DFT results

Crystal, Theory, Remark, ΔE of reaction with adsorbates at infinite separation [eV]
dissociation of adsorbed Al(CH3)I into adsorbed Al(CH3) and I on Mo(110), rev-vdW-DF2, this method puts whole depositions too far uphill; an adsorbate has partly split; a pose with a barely broken bond is lower, -0.30
the reaction C2H2* → CHC* + H* on Ru(0001), optB88-vdW//rev-vdW-DF2, not checked against measurements, -0.02